Simulation summary

Ca2AlVO6 (Fm-3m, #225) by N12 (remark: doubtful) -> hole effective mass (harmonic mean over directions) 1.116 m_0